Simulation summary

## gas-phase reaction CH3CH(CH3)NHCCH → CH3CHCH3 + CHCNH
RPBE//PBE0-D3(BJ) results
remark: not checked against measurements
ΔH_298K of reaction: 213.2 kJ/mol

## amorphous In-Ga-Zn oxide (In:Ga:Zn = 10:1:1), In atom (bonded to 5 O; 3.31 Å from the defect) at interstitial H (charge -1; as H on metal; nearest metals In at 1.9 Å, In at 2.2 Å, In at 2.6 Å, In at 3.2 Å and In at 3.3 Å)
HSE06 on r2SCAN geometries results
remark: such values missed their lab check, which had only other elements; a learned potential made the glass; usually not the lowest form at this charge
C_Q(¹¹⁵In): -288 MHz

## amorphous InGaZnO₄, O atom (bonded to 1 In and 2 Ga; 3.87 Å from the defect) at interstitial H (charge -1; as a hydroxyl; nearest metals Ga at 2.5 Å, Zn at 2.7 Å, In at 3.0 Å, In at 3.2 Å and Zn at 3.6 Å)
HSE06 on r2SCAN geometries results
remark: such values missed their lab check; a learned potential made the glass; metals trap two of the electrons, and in HSE06 such forms are almost never as stable as charge +1; includes a lasting rearrangement of the glass
C_Q(¹⁷O): 5.79 MHz

## few-layer WSe₂ (N = 4) with AbA BaB AbA BaB stacking order, sites lettered from the bottom, anions in capitals
HSE06 on r2SCAN+rVV10 geometries results
remark: not checked against measurements
calculated E_gap: 1.64 eV

## amorphous phase of In-Ga-Zn-O with 4:2:3 cation stoichiometry, In atom (bonded to 5 O; 3.39 Å from the defect) at interstitial H (charge +1; as a hydroxyl; nearest metals Zn at 2.4 Å, In at 2.4 Å, In at 2.7 Å, In at 2.8 Å and In at 3.0 Å)
LAK on r2SCAN geometries results
remark: such values missed their lab check, which had only other elements; a learned potential made the glass
C_Q(¹¹⁵In): -95 MHz

## lone rhodium (Rh) atom on free-standing pristine graphene, lattice stretched 6% in both in-plane directions, where it lands
r2SCAN+rVV10 results
remark: this method missed its lab check
atom–sheet distance, measured from the sheet's mid-plane: 1.69 Å

## clean W(110), reaction Hf(NMe2)4 → Hf(NMe2)3* + NMe2* (Hf(NMe2)4 = tetrakis(dimethylamido)hafnium), 1.13 nm² cell, gas at 10 Pa
transition-state theory on optB88-vdW//r2SCAN+rVV10 results
remark: r2SCAN+rVV10 missed its lab check on sticking probabilities; a higher saddle may lie on the way; the product can fall back, so it assumes a further step that takes 1 s; with estimated vibrations
log10(r_net / s⁻¹) per site at 150 °C, competing reactions neglected: 3.8
log10(r_net / s⁻¹) per site at 250 °C, competing reactions neglected: 3.2
log10(r_net / s⁻¹) per site at 350 °C, competing reactions neglected: 2.8
log10(r_net / s⁻¹) per site at 450 °C, competing reactions neglected: 2.5

## Si-I, pair made of an oxygen interstitial defect and a hydrogen interstitial defect, net spin 0 μB at charge +1 and 1 μB at charge 0
DD-r2SCAN results
remark: one charge is never the lowest (negative U); such barriers missed their lab check, and real ones can be far lower
Eb (Marcus), electron capture, q = +1: 0.11 eV
Marcus activation energy for hole capture by the defect in charge state 0: 2.22 eV

## gaseous FeF2(CO)3, name: tricarbonyldifluoroiron
ωB97M-V//ωB97X-D3(BJ) results
remark: not checked against measurements
vertical IP: 9.14 eV

## LaPt [Cmcm, no. 63], r2SCAN structure, axes a < c < b
r2SCAN + Boltzmann transport with a constant mean free path results
remark: this method missed its lab check
apparent carrier density 1/(e·abs(⟨RH⟩)) at 295 K: 6.09 ×10²² cm⁻³
Hall mobility at 295 K divided by the mean free path in nm: 0.924 cm²/(V s)

## isolated neutral Fe–Zr diatomic system, lowest electronic state found, relative to the separate atoms
scalar-relativistic r2SCAN results
remark: not checked against measurements
energy relative to the separated atoms at R = 0.6 Å: 944.8 eV
energy relative to the separated atoms at R = 0.7 Å: 526.3 eV
energy relative to the separated atoms at R = 0.8 Å: 289.1 eV

## orthorhombic (Pca2_1) Hf₀.₅Zr₀.₅O₂(001) ferroelectric capacitor with W(110) electrodes at zero bias, 8 cation planes thick, ordered alloy, bcc W strained to fit the film, abrupt single-domain model, polarization counted from cubic fluorite, polarized from bottom to top, with one O moved from the film's outermost layer into the electrode at the bottom interface, one per 79 Å², neutral cell
RPBE on r2SCAN+rVV10 geometries results
remark: not checked against measurements; the moved atom left the layer that it was put in; an unfinished lab check has two electrodes in the wrong order
energy with that O displaced into the electrode, relative to leaving it in place: 3.57 eV

## transition state for gas-phase oxidative addition of CH₃OH to Ru(C₆H₆) to give RuH(C₆H₆)(CH₃O), triplet path
ωB97X-D3(BJ) results
imaginary-mode wavenumber (magnitude): 1276 1/cm
sum of Hirshfeld atomic charges Σq over the fragment from reactant 1: 0.16 e
net spin population on the first reactant fragment: 1.65

## alpha-quartz SiO₂ [P3₂21, no. 154], oxygen-site carbon, net spin 1 μB at charge -1 and 0 μB at charge -2
HSE06 results
remark: such energies were too low in their lab check
vertical absorption energy for exciting an electron from the defect at charge -2 to the conduction band: 3.89 eV
vertical PL energy, valence band hole captured by the defect at q = -2: 3.93 eV

## amorphous HfO2 on amorphous SiO2 (model 2), O atom (bonded to 3 Hf at 1.99 to 2.12 Å; 1.2 Å into the amorphous HfO2 from the interface) in a stack
HSE06 results
remark: one small model of the interface
oxygen partial atomic charge (IAO scheme, ground state): -0.74 e

## iPrOH adsorbed on bare Ta(110), coverage 0.81 per nm², intact
r2SCAN+rVV10 results
remark: this method missed its lab check; at best metastable, as a reacted form is lower in r2SCAN+rVV10
adsorption energy (negative if bound): -1.35 eV